Relaxed structures from a DFT study of a free-standing (111) film of 6 cation layers cut from monoclinic (P21/c) Hf0.5Zr0.5O2; Hf and Zr in alternate planes, bare, doped with 2 La for Hf and 1 O vacancy per 49 Å² cell

They can include metastable forms, forms that only their symmetry keeps from distorting, and reference structures, such as a clean host or a free molecule. Many lattices were held, and may come from another functional. Learned potentials proposed many of the starting structures, and made any amorphous part.

A film (10 Hf, 2 La, 47 O and 12 Zr atoms), relaxed in r2SCAN+rVV10:
71
Lattice="7.2949 0 0 -3.1298 6.7151 0 0 0 30.5" pbc="T T F"
O -1.123 6.126 7.002
O -0.328 1.254 7.326
O 1.755 5.425 7.284
O 3.462 2.126 7.532
Zr 1.641 1.094 7.944
Zr 5.214 0.698 8.004
Hf -0.125 4.893 8.229
Hf 3.178 4.142 8.291
O 1.262 3.274 8.627
O 5.243 4.158 8.644
O 0.145 6.676 9.145
O 3.109 5.984 9.281
O 5.506 1.667 9.79
O 1.105 1.001 10.01
O 3.266 3.435 10.212
O -0.16 4.451 10.414
Zr 5.276 3.452 10.735
Zr 1.355 2.972 10.854
Hf 6.527 0.27 11.017
Hf -0.485 6.53 11.139
O -2.381 5.556 11.464
O 1.507 6.568 11.642
O -0.468 2.243 11.866
O 2.395 1.56 12.124
O 1.847 3.999 12.578
O 4.675 3.285 12.819
O -0.418 5.655 13.077
O 6.589 0.008 13.252
Zr 1.565 5.731 13.622
Zr -2.33 5.255 13.691
Hf 6.22 2.085 13.905
Hf 2.819 2.581 13.854
O 4.325 1.133 14.284
O 0.912 2.172 14.442
O 3.105 4.522 14.726
O -1.326 3.814 14.945
O -1.887 6.275 15.417
O 0.97 5.585 15.689
O 6.286 1.261 15.888
O 2.873 2.289 16.078
Zr 0.967 1.332 16.436
Zr 4.405 0.828 16.523
Hf -0.892 4.825 16.657
Hf 2.504 4.371 16.789
O 0.62 3.424 17.108
O 4.514 4.397 17.293
O 2.526 0.083 17.488
O 2.324 6.123 17.795
O 4.679 1.767 18.319
O 0.423 1.178 18.509
O 2.553 3.579 18.794
O -0.815 4.583 18.921
Zr 4.577 3.581 19.282
Hf -1.152 6.68 19.436
Zr 0.687 3.1 19.498
Hf 5.748 0.41 19.586
O 4.36 5.751 20.02
O 6.088 2.35 20.25
O 0.741 6.545 20.187
O 1.756 1.508 20.734
O 3.938 3.521 21.277
O 0.796 3.854 21.357
O 5.957 0.206 21.745
Zr 4.038 5.342 22.146
Zr 2.202 2.613 22.51
La 5.966 2.491 22.628
La 0.701 5.968 22.583
O -1.467 5.055 22.886
O 3.784 1.517 23.185
O 2.581 4.577 23.302
O 0.673 1.946 23.498

A film (10 Hf, 2 La, 47 O and 12 Zr atoms), relaxed in r2SCAN+rVV10:
71
Lattice="7.2949 0 0 -3.1298 6.7151 0 0 0 30.4" pbc="T T F"
O -1.186 6.114 6.992
O -0.381 1.279 7.309
O 1.706 5.424 7.271
O 3.406 2.119 7.528
Zr 1.584 1.089 7.927
Zr 5.166 0.697 7.99
Hf -0.176 4.882 8.213
Hf 3.133 4.146 8.28
O 1.22 3.274 8.618
O 5.203 4.129 8.629
O 0.101 6.66 9.125
O 3.105 6.004 9.236
O 5.432 1.646 9.796
O 1.064 0.997 9.996
O 3.213 3.495 10.215
O -0.213 4.433 10.411
Zr 5.231 3.434 10.724
Zr 1.315 2.959 10.838
Hf 6.483 0.248 11.008
Hf -0.525 6.524 11.117
O -2.411 5.549 11.452
O 1.481 6.48 11.602
O -0.499 2.202 11.858
O 2.452 1.588 12.04
O 1.713 3.929 12.625
O 4.654 3.272 12.811
O -0.478 5.798 13.103
O 3.405 6.675 13.258
Zr 1.526 5.695 13.606
Zr -2.348 5.223 13.676
Hf 2.796 2.515 13.832
Hf 6.216 2.062 13.921
O 4.344 1.123 14.301
O 0.933 1.955 14.412
O 3.102 4.425 14.689
O -1.171 3.862 14.82
O -2.135 6.114 15.531
O 0.972 5.571 15.639
O 6.245 1.488 15.987
O 2.845 2.204 16.083
Zr 0.975 1.228 16.439
Zr 4.394 0.776 16.539
Hf -0.884 4.747 16.65
Hf 2.614 4.321 16.733
O 0.767 3.433 17.109
O 4.59 4.013 17.283
O -0.575 6.651 17.398
O 2.558 6.166 17.506
O 0.567 1.272 18.535
O 4.36 1.512 18.681
O -0.815 4.383 18.827
O 2.637 3.9 18.907
Zr 0.768 3.155 19.33
Zr 4.644 3.431 19.379
La 6.021 0.067 19.663
La 2.366 0.003 19.774
O 4.638 5.363 20.424
O -0.968 2.432 20.555
O 1.776 2.112 20.771
O 1.061 5.502 20.759
O 4.074 3.098 21.539
O 6.128 0.033 22.22
O -0.811 6.706 22.337
Zr 4.275 4.975 22.398
Hf 2.371 2.107 22.638
Hf 5.963 2.216 22.583
Zr 1.102 5.954 22.688
O 2.408 4.322 23.169
O 0.51 2.096 23.307
O -1.49 4.119 23.289
O 4.249 1.277 23.408

A film (10 Hf, 2 La, 47 O and 12 Zr atoms), relaxed in r2SCAN+rVV10:
71
Lattice="7.2949 0 0 -3.1298 6.7151 0 0 0 30.5" pbc="T T F"
O -1.243 6.146 6.979
O -0.436 1.309 7.296
O 1.649 5.454 7.256
O 3.35 2.151 7.512
Zr 1.53 1.122 7.914
Zr 5.113 0.725 7.975
Hf -0.234 4.914 8.199
Hf 3.076 4.176 8.265
O 1.163 3.305 8.604
O 5.145 4.161 8.614
O 0.045 6.692 9.111
O 3.047 6.033 9.222
O 5.376 1.676 9.78
O 1.007 1.029 9.982
O 3.155 3.522 10.2
O -0.272 4.464 10.396
Zr 5.172 3.464 10.709
Zr 1.256 2.991 10.824
Hf 6.427 0.279 10.993
Hf -0.581 6.555 11.104
O -2.469 5.58 11.438
O 1.424 6.512 11.588
O -0.557 2.233 11.844
O 2.392 1.618 12.029
O 1.659 3.961 12.61
O 4.596 3.302 12.796
O -0.534 5.824 13.087
O 3.349 6.707 13.243
Zr 1.47 5.726 13.593
Zr -2.406 5.254 13.66
Hf 2.74 2.547 13.819
Hf 6.159 2.092 13.905
O 4.287 1.154 14.287
O 0.876 1.992 14.399
O 3.045 4.458 14.675
O -1.233 3.89 14.808
O -2.183 6.151 15.51
O 0.916 5.602 15.627
O 6.19 1.514 15.974
O 2.789 2.236 16.071
Zr 0.919 1.26 16.423
Zr 4.339 0.81 16.529
Hf -0.943 4.776 16.635
Hf 2.553 4.355 16.721
O 0.707 3.459 17.096
O 4.529 4.07 17.271
O -0.633 6.681 17.386
O 2.489 6.197 17.504
O 0.513 1.301 18.527
O 4.31 1.561 18.661
O -0.864 4.402 18.815
O 2.573 3.92 18.891
Zr 0.715 3.172 19.316
Zr 4.584 3.476 19.379
La 2.306 0.021 19.747
La 5.952 0.105 19.659
O 4.573 5.442 20.365
O -1.013 2.465 20.556
O 1.007 5.527 20.726
O 1.77 2.119 20.768
O 4.062 3.239 21.51
O 6.05 0.063 22.267
Zr 4.408 5.15 22.408
O -1.055 6.344 22.356
Hf 5.831 2.221 22.563
Hf 2.306 2.356 22.631
Zr 0.992 5.916 22.653
O 4.002 1.247 23.237
O 0.427 2.173 23.214
O 2.314 4.364 23.158
O -1.776 3.956 23.521

A film (10 Hf, 2 La, 47 O and 12 Zr atoms), relaxed in r2SCAN+rVV10:
71
Lattice="7.2949 0 0 -3.1298 6.7151 0 0 0 30.7" pbc="T T F"
O -1.29 6.083 7.013
O -0.48 1.253 7.328
O 1.606 5.393 7.288
O 3.307 2.089 7.545
Zr 1.486 1.06 7.946
Zr 5.07 0.665 8.006
Hf -0.277 4.85 8.232
Hf 3.033 4.116 8.297
O 1.122 3.244 8.637
O 5.103 4.093 8.646
O 0.003 6.628 9.143
O 3.013 5.975 9.248
O 5.323 1.608 9.817
O 0.966 0.967 10.015
O 3.111 3.472 10.235
O -0.316 4.399 10.43
Zr 5.129 3.4 10.741
Zr 1.216 2.926 10.857
Hf 6.384 0.212 11.025
Hf -0.622 6.492 11.137
O -2.508 5.519 11.472
O 1.386 6.427 11.618
O -0.6 2.166 11.869
O 2.362 1.558 12.057
O 1.602 3.884 12.655
O 4.554 3.239 12.832
O -0.575 5.776 13.122
O 3.3 6.639 13.282
Zr 1.425 5.652 13.625
Zr 4.851 5.192 13.696
Hf 6.109 2.041 13.926
Hf 2.688 2.47 13.865
O 4.246 1.082 14.313
O 0.825 1.904 14.423
O 2.997 4.382 14.712
O -1.245 3.846 14.821
O -2.207 6.075 15.543
O 0.891 5.52 15.694
O 6.129 1.546 15.998
O 2.722 2.145 16.121
Zr 4.336 0.713 16.541
Zr 0.837 1.179 16.453
Hf -1.033 4.651 16.702
Hf 2.483 4.309 16.752
O 0.626 3.361 17.155
O 4.459 3.94 17.284
O 2.685 6.199 17.401
O -0.691 6.569 17.414
O 0.631 1.176 18.599
O 4.18 1.213 18.628
O 2.322 4.2 18.978
O -0.813 4.529 18.965
Zr 0.662 3.103 19.399
Zr 2.426 0.082 19.464
La 4.369 3.304 19.611
La 2.838 6.626 19.696
O 2.254 1.931 20.521
O -0.999 2.177 20.497
O 0.754 6.17 20.706
O -2.252 6.023 20.76
O 0.736 3.693 21.529
O 4.297 2.886 22.226
Hf -0.963 2.796 22.405
O 2.878 6.289 22.431
Hf 2.324 2.433 22.55
Zr 0.973 5.511 22.652
Zr -2.381 6.227 22.703
O 2.713 0.444 23.073
O 0.4 1.536 23.166
O -1.088 4.662 23.185
O 1.919 4.031 23.687

A film (10 Hf, 2 La, 47 O and 12 Zr atoms), relaxed in r2SCAN+rVV10:
71
Lattice="7.2949 0 0 -3.1298 6.7151 0 0 0 30.6" pbc="T T F"
O -1.195 6.122 6.995
O -0.369 1.353 7.322
O 1.719 5.428 7.263
O 3.409 2.133 7.516
Zr 1.595 1.106 7.932
Zr 5.177 0.726 7.979
Hf -0.153 4.892 8.189
Hf 3.139 4.155 8.278
O 1.256 3.291 8.624
O 5.232 4.088 8.615
O 0.12 6.647 9.117
O 3.212 6.04 9.155
O 5.296 1.59 9.804
O 1.169 1.057 10.003
O 3.218 3.571 10.266
O -0.154 4.448 10.386
Zr 5.279 3.473 10.671
Zr 1.338 2.98 10.855
Hf 6.527 0.224 10.959
Hf -0.451 6.507 11.133
O -2.306 5.595 11.359
O -0.499 2.205 11.612
O 1.575 6.292 11.603
O 2.418 1.556 12.174
O 4.715 3.455 12.783
O 1.489 3.731 12.918
O -0.39 5.662 13.106
O 3.541 6.676 13.166
Zr 1.618 5.777 13.692
Hf 3.119 2.667 13.751
Zr -2.258 5.373 13.828
La -0.573 2.296 13.917
O 4.385 1.118 14.19
O 3.168 4.612 14.73
O -1.514 3.889 15.169
O -1.749 6.407 15.533
O 2.299 2.355 15.696
O 0.922 5.441 15.738
O 6.522 1.131 15.96
La 4.31 0.994 16.625
Zr 0.912 1.264 16.866
Zr 2.413 4.38 16.86
Hf -0.966 4.865 16.862
O 0.462 3.388 17.334
O 4.422 4.36 17.415
O 2.381 0.038 17.841
O 2.22 5.972 18.086
O 5.012 1.856 18.578
O 2.529 3.221 18.709
O 0.309 1.097 18.848
O -0.942 4.555 19.146
Zr 4.469 3.551 19.461
Zr 0.6 3.126 19.596
Hf 5.781 0.37 19.782
Hf -1.274 6.613 19.916
O 4.152 5.632 20.221
O 0.74 6.691 20.399
O 6.09 2.397 20.696
O 1.663 1.702 20.836
O 1.052 4.144 21.261
O 3.851 3.383 21.474
O -1.209 5.91 21.946
O 5.872 0.126 22.018
Zr 4.148 5.17 22.43
Zr 0.838 5.955 22.358
Hf 1.978 2.664 22.577
Hf 5.549 2.248 22.66
O 3.667 1.283 23.094
O 0.2 2.149 23.263
O 2.257 4.634 23.355
O 5.174 3.953 23.605

A film (10 Hf, 2 La, 47 O and 12 Zr atoms), relaxed in r2SCAN+rVV10:
71
Lattice="7.2949 0 0 -3.1298 6.7151 0 0 0 30.6" pbc="T T F"
O -1.388 6.076 6.999
O -0.55 1.39 7.284
O 1.557 5.413 7.256
O 3.239 2.107 7.522
Zr 1.402 1.083 7.894
Zr 5.009 0.715 7.963
Hf -0.322 4.848 8.183
Hf 3.004 4.158 8.281
O 1.118 3.278 8.639
O 5.079 4.037 8.624
O 3.104 6.069 9.089
O -0.007 6.606 9.083
O 5.126 1.552 9.835
O 0.961 1.004 9.93
O 3.065 3.721 10.278
O -0.351 4.394 10.393
Zr 5.11 3.405 10.717
Zr 1.196 2.936 10.813
Hf 6.384 0.173 10.934
Hf -0.542 6.499 11.076
O -2.389 5.61 11.444
O 1.444 6.162 11.586
O -0.596 2.101 11.66
O 2.534 1.661 11.777
O 4.727 3.449 12.849
O 1.176 3.7 13.005
O 3.313 6.551 13.123
O -0.495 6.065 13.2
Zr -2.369 5.378 13.69
Zr 1.502 5.638 13.697
La 2.86 2.262 13.933
La -0.789 2.174 14.015
O 4.578 0.894 14.65
O 3.148 4.615 14.893
O 1.031 0.639 14.975
O -1.302 4.286 15.114
O 1.003 5.479 15.993
O 6.311 1.717 16.462
O 2.874 2.201 16.453
Zr 4.529 0.761 16.76
Zr 1.009 1.268 16.875
Hf 2.658 4.329 16.925
Hf -0.719 4.624 16.967
O 0.799 3.325 17.399
O 4.626 4.293 17.494
O -0.714 6.565 17.71
O 2.588 6.139 17.91
O 4.662 1.616 18.69
O 0.488 1.077 18.916
O 2.635 3.668 19.037
O -0.754 4.396 19.216
Zr 4.618 3.458 19.507
Zr 0.83 3.049 19.709
Hf 5.929 0.293 19.795
Hf -1.093 6.509 19.927
O 4.358 5.581 20.248
O 0.949 6.32 20.372
O 6.191 2.212 20.665
O 2 1.623 20.825
O 4.047 3.313 21.536
O 0.998 3.892 21.519
O -1.04 5.895 21.971
O 2.883 6.697 22.022
Zr 1.02 5.799 22.389
Zr 4.359 5.077 22.473
Hf 5.748 2.123 22.681
Hf 2.162 2.509 22.653
O 3.89 1.176 23.13
O 0.4 1.868 23.295
O 2.479 4.491 23.399
O 5.464 3.857 23.601

A film (10 Hf, 2 La, 47 O and 12 Zr atoms), relaxed in r2SCAN+rVV10:
71
Lattice="7.2949 0 0 -3.1298 6.7151 0 0 0 30.7" pbc="T T F"
O -1.341 6.244 6.99
O 1.654 5.558 7.314
O -0.468 1.482 7.418
O 3.28 2.217 7.58
Zr 1.51 1.215 8.008
Zr 5.116 0.782 8.071
Hf -0.336 4.945 8.132
Hf 3.067 4.252 8.337
O 1.119 3.426 8.636
O 5.119 4.125 8.6
O -0.021 6.702 9.066
O 3.206 6.156 9.221
O 5.17 1.626 9.977
O 1.198 1.229 10.21
O 3.107 3.556 10.28
O -0.428 4.498 10.422
Zr 1.133 3.218 10.886
Zr 5.068 3.464 10.908
Hf -0.59 6.509 11.028
Hf 6.331 0.292 11.113
O -2.444 5.612 11.44
O 1.418 6.039 11.407
O -0.55 2.308 11.872
O 1.785 3.512 12.725
O 2.554 0.426 12.927
O 4.592 3.165 12.948
O 6.284 0.177 13.217
La -2.427 5.509 13.939
La 1.23 5.617 13.856
Zr 6.245 2.147 14.17
Zr 2.805 2.387 14.17
O 0.939 1.773 14.668
O 4.426 1.24 14.753
O -0.753 4.07 14.895
O 3.016 4.333 15.006
O -1.955 6.19 16.038
O 1.061 5.66 16.211
O 6.318 1.564 16.275
O 2.83 2.189 16.453
Zr 4.497 0.864 16.938
Zr 0.991 1.288 16.862
Hf 2.634 4.361 17.096
Hf -0.766 4.847 17.056
O 0.754 3.425 17.474
O 4.674 4.096 17.497
O 2.644 0.027 18.002
O 2.671 6.174 18.049
O 4.818 1.698 18.777
O 0.51 1.169 18.932
O 2.69 3.663 19.098
O -0.745 4.506 19.257
Zr 4.691 3.531 19.6
Zr 0.836 3.12 19.742
Hf 6.011 0.357 19.902
Hf -1.026 6.616 20.029
O 4.416 5.651 20.328
O 1.008 6.453 20.49
O -1.037 2.314 20.757
O 1.994 1.712 20.904
O 1.074 4.004 21.547
O 4.096 3.388 21.619
O 6.087 0.072 22.128
O -0.988 5.96 22.087
Zr 1.071 5.886 22.484
Zr 4.41 5.157 22.566
Hf 2.19 2.615 22.72
Hf 5.78 2.209 22.773
O 3.927 1.259 23.207
O 0.435 1.997 23.383
O 2.513 4.577 23.482
O -1.817 3.929 23.71
